Compound & Symmetry & System & Method & Result \\
\hline
Cs$_{2}$I$_{4}$O$_{11}$ & P2$_{1}$ & - & HSE06 & computed E$_{gap}$ 4.40 eV \\
Sr2NbO4 & I4/mmm & - & r2SCAN & magnetic moment per atom 0.00 Bohr magnetons per atom \\
Hf2ZrO6 & I4/m & - & r2SCAN0, of the electrons alone, at long wavelengths & RI 1.795; optical anisotropy Δn 0.167 \\
NaDy$_{2}$TaO$_{6}$ & R3 & gap: G0W0 & derived from HSE06, and from the Bethe-Salpeter equation (on r2SCAN's bands, from G0W0's gap), with any spin-orbit correction & excitation energy of the lowest optically active exciton, including any spin-orbit correction 5.39 eV \\
BiP & Pnma & - & HSE06+D3 & heat of formation 0.10 eV atom⁻¹ \\
(10-11)-oriented Li$_{6}$Al$_{2}$Si surface & P-3m1 & - & PBEsol & work function 3.34 eV \\
MgCrRhO$_{4}$ & Imma & - & r2SCAN+U & computed smallest direct band-gap energy E$_{g}$,dir 1.64 eV; computed E$_{g}$^SOC 1.65 eV \\
Pb$_{2}$S$_{3}$ & C2/m & - & optB86b-vdW & magnetic moment per atom 0.00 Bohr magnetons per atom \\